{"formula": "GaN", "case": "cadmium-calcium pair (Cd_Ga–Ca_Ga), charge +1, spin 3/2, about C1 symmetry, nucleus: Ga with 4 N at 1.92 to 1.96 Å, 1.96 Å from the atom with the most spin, the lower in isotropic coupling's size of 2 such", "xc": "DD-PBE0 on HSE06 geometries", "remark": "a state with opposed spins is lower; the ground state is unsure; the isotropic part lacks core polarization", "isotropic hyperfine parameter a(⁶⁹Ga) [MHz]": -31.2, "dipolar hyperfine coupling T(⁶⁹Ga) (A∥ = A_iso + 2T) [MHz]": 0.71}
{"formula": "β-Ga2O3", "sg": "C2/m, #12", "case": "substitutional beryllium impurity at the gallium site (Be_Ga), charge 0, spin 1/2, on the Ga site with 4 O at a mean 1.84 Å, about Cs symmetry, nucleus: Ga with 4 O at 1.83 to 1.87 Å, 3.36 Å from the atom with the most spin, mean of 2 alike", "xc": "HSE06", "remark": "the isotropic part lacks core polarization", "isotropic hyperfine parameter a(⁶⁹Ga) [MHz]": -2.83, "dipolar hyperfine coupling T(⁶⁹Ga) (A∥ = A_iso + 2T) [MHz]": 0.42}
{"formula": "GaP", "case": "vacancy-silicon pair (V_P–Si_Ga), charge +1, spin 1/2, about Cs symmetry, nucleus: Ga with 3 P at 2.38 to 2.44 Å, 3.65 Å from the atom with the most spin, mean of 2 alike", "xc": "PBEsol on HSE06 geometries", "remark": "this charge is never the stable one; the isotropic part lacks core polarization", "isotropic hyperfine parameter a(⁶⁹Ga) [MHz]": 350, "dipolar hyperfine coupling T(⁶⁹Ga) (A∥ = A_iso + 2T) [MHz]": 13.8}
{"formula": "AsGa", "case": "substitutional zirconium impurity at the gallium site (Zr_Ga), charge 0, spin 1/2, about D2 symmetry, nucleus: Ga with 4 As at 2.44 to 2.46 Å, 4.06 Å from the atom with the most spin, mean of 4 alike", "xc": "PBEsol on HSE06 geometries", "remark": "the isotropic part lacks core polarization", "isotropic hyperfine parameter a(⁶⁹Ga) [MHz]": 183, "dipolar hyperfine coupling T(⁶⁹Ga) (A∥ = A_iso + 2T) [MHz]": 2.87}